DFT results

We ran DFT (r2SCAN) on Y_Hf in Hf4CuSi (P4/mcc) (substitution level 1/16) and found that its DOS within ~0.4 eV of EF is 0.889 states/eV per atom.

When Zr5NiSb3 (P6_3/mcm) is calculated with r2SCAN+SOC, the DOS within ~0.4 eV of EF is 0.623 states/eV per atom.

We ran r2SCAN+rVV10 on Mn_Ru (14-fold site) in Ru2PtNiAl4 (P4mm) (substitution level 1/8) (remark: doubtful) and found that its DOS within ~0.4 eV of EF is 0.341 states/eV per atom and its cell spin magnetic moment is 3.612 μB.

When TiPt2S2Se4 (P-3m1) is calculated with N12-SX (remark: doubtful: the average over energy may be far from the value at the Fermi level itself, and can even change the other way), the DOS within ~0.4 eV of EF is 0.186 states/eV per atom.